First-principles data

tetragonal CuAlS2(101) with a cubic NbIr3(110) overlayer / r2SCAN+rVV10 with HSE06 band edges (remark: this method failed a lab check: a barrier's change between two metals on one substrate) / φ_Bn: 1.64 eV / φ_Bp: 1.49 eV
ZrN(100)–single-layer SnSe interface / r2SCAN+rVV10 with HSE06 band edges (remark: the sheet didn't stay whole; this method failed a lab check: a barrier's change between two contacts, against spectra) / φ_Bn: 0.234 eV / φ_Bp: 1.31 eV
trigonal Mg4Nb2O9(0001) with a cubic Mo(111) overlayer / r2SCAN+rVV10 with HSE06 band edges (remark: this method failed a lab check: a barrier's change between two metals on one substrate) / φ_Bn: 0.806 eV / φ_Bp: 4.44 eV
Y5Si3 on Si(111) / r2SCAN with HSE06 band edges / φ_Bn: 0.328 eV / φ_Bp: 0.791 eV
hexagonal GaN(10-10) with an orthorhombic Mo2C(010) overlayer / r2SCAN+rVV10 with HSE06 band edges (remark: this method failed a lab check: a barrier's change between two metals on one substrate) / φ_Bn: 0.699 eV / φ_Bp: 2.50 eV
Ru on top of ZnS(001) / r2SCAN with HSE06 band edges (remark: this method failed a lab check: a barrier's change between two contacts on one III–V crystal; this method failed a lab check: a barrier's change between two nitrides or other such compounds on Si or Ge) / φ_Bn: 1.37 eV / φ_Bp: 1.99 eV
monolayer PtSe2 on Bi(0001) / r2SCAN+rVV10 with HSE06 band edges (remark: this method failed a lab check: a barrier's change between two contacts, against spectra) / φ_Bn: 0.401 eV / φ_Bp: 1.34 eV
hexagonal MgTe(11-20) with a hexagonal Nb4AlC3(0001) overlayer / r2SCAN+rVV10 with HSE06 band edges (remark: this method failed a lab check: a barrier's change between two metals on one substrate) / φ_Bn: 0.856 eV / φ_Bp: 2.26 eV
cubic NiO(100) with a tetragonal In(101) overlayer / r2SCAN+rVV10 with HSE06 band edges (remark: this method failed a lab check: a barrier's change between two metals on one substrate) / φ_Bn: 2.39 eV / φ_Bp: 2.24 eV
Zr(0001) on MgF2(101) (rutile structure) / r2SCAN+rVV10 with HSE06 band edges / φ_Bn: 2.60 eV
cubic BeS(100) with a tetragonal In(001) overlayer, lattice match 2 / r2SCAN+rVV10 with HSE06 band edges (remark: this method failed a lab check: a barrier's change between two metals on one substrate) / φ_Bn: 1.83 eV / φ_Bp: 2.25 eV
rhombohedral BaSnF6(11-20) with an orthorhombic Nb2C(201) overlayer / r2SCAN+rVV10 with HSE06 band edges (remark: this method failed a lab check: a barrier's change between two metals on one substrate) / φ_Bn: 0.403 eV / φ_Bp: 7.35 eV
rhombohedral ZrCl2(0001) with a cubic Co2MnSn(100) overlayer / r2SCAN+rVV10 with HSE06 band edges (remark: this method failed a lab check: a barrier's change between two metals on one substrate) / φ_Bn: 0.568 eV / φ_Bp: 0.801 eV
cubic SrCl2(111) with a tetragonal Mo3B2(110) overlayer / r2SCAN+rVV10 with HSE06 band edges (remark: this method failed a lab check: a barrier's change between two metals on one substrate) / φ_Bn: 2.40 eV / φ_Bp: 4.25 eV
Fm-3m TiN(100) on Fm-3m NaH(100) / r2SCAN+rVV10 with HSE06 band edges (remark: this method failed a lab check: a barrier's change between two metals on one substrate) / φ_Bn: 1.28 eV / φ_Bp: 3.62 eV
cubic BaS(100) with a cubic Au(100) overlayer / r2SCAN+rVV10 with HSE06 band edges (remark: this method failed a lab check: a barrier's change between two metals on one substrate) / φ_Bn: 1.03 eV / φ_Bp: 2.03 eV
monolayer MoSi2N4 on Ti(10-11) / r2SCAN+rVV10 with HSE06 band edges (remark: this method failed a lab check: a barrier's change between two contacts, against spectra) / φ_Bn: -0.0347 eV / φ_Bp: 2.41 eV
IrGe on top of InGaAs2(110) / r2SCAN with HSE06 band edges (remark: this method failed a lab check: a barrier's change between two contacts on one III–V crystal; this method failed a lab check: a barrier's change between two nitrides or other such compounds on Si or Ge) / φ_Bn: -0.134 eV / φ_Bp: 0.653 eV
cubic NaBr(100) with a tetragonal FePt(001) overlayer / r2SCAN+rVV10 with HSE06 band edges (remark: this method failed a lab check: a barrier's change between two metals on one substrate) / φ_Bn: 2.51 eV / φ_Bp: 2.83 eV
Y3Ge5 on top of Ge(111) / r2SCAN with HSE06 band edges / φ_Bn: 0.142 eV / φ_Bp: 0.510 eV
monolayer MoS2 on Mg(0001) / r2SCAN+rVV10 with HSE06 band edges (remark: this method failed a lab check: a barrier's change between two contacts, against spectra) / φ_Bn: 0.401 eV / φ_Bp: 1.68 eV
Ti(0001)/SrHfO3(001) (orthorhombic perovskite type) interface / r2SCAN+rVV10 with HSE06 band edges / φ_Bn: 0.966 eV
Cmcm YGe(001) on Pmc21 AlGaN2(010) [wurtzite (10-10)] / r2SCAN+rVV10 with HSE06 band edges (remark: this method failed a lab check: a barrier's change between two metals on one substrate) / φ_Bn: 1.62 eV / φ_Bp: 2.77 eV
trigonal MgO2H2(0001) with a rhombohedral Pt3Te4(0001) overlayer / r2SCAN+rVV10 with HSE06 band edges (remark: this method failed a lab check: a barrier's change between two metals on one substrate) / φ_Bn: 5.50 eV / φ_Bp: 1.04 eV
cubic NaF(100) with a cubic BaNbO3(100) overlayer / r2SCAN+rVV10 with HSE06 band edges (remark: this method failed a lab check: a barrier's change between two metals on one substrate) / φ_Bn: 1.78 eV / φ_Bp: 7.06 eV
Zr(0001)/Sr-ended SrHfO3(101) (orthorhombic perovskite type) interface / r2SCAN+rVV10 with HSE06 band edges / φ_Bn: 1.32 eV
I4/mmm Pt2Si(100) on Fm-3m CaS(100) / r2SCAN+rVV10 with HSE06 band edges (remark: this method failed a lab check: a barrier's change between two metals on one substrate) / φ_Bn: 1.13 eV / φ_Bp: 2.27 eV
cubic BN(110) with a cubic HfRu(110) overlayer / r2SCAN+rVV10 with HSE06 band edges (remark: this method failed a lab check: a barrier's change between two metals on one substrate) / φ_Bn: 2.86 eV / φ_Bp: 2.93 eV
cubic ZnS(100) with a tetragonal La2BiO2(101) overlayer, lattice match 2 / r2SCAN+rVV10 with HSE06 band edges (remark: this method failed a lab check: a barrier's change between two metals on one substrate) / φ_Bn: 0.992 eV / φ_Bp: 2.41 eV
Cr(110)/Al2O3(0001) (corundum structure) interface / r2SCAN+rVV10 with HSE06 band edges / φ_Bn: 4.44 eV
cubic CuI(110) with a cubic PdCu3(110) overlayer / r2SCAN+rVV10 with HSE06 band edges (remark: this method failed a lab check: a barrier's change between two metals on one substrate) / φ_Bn: 1.96 eV / φ_Bp: 0.600 eV
GaN covered by a-Si2Y2O7 / r2SCAN with hybrid band edges (remark: a learned potential made the glass; this method failed a lab check: barrier for electrons) / CBO (Si2Y2O7 − GaN): 2.62 eV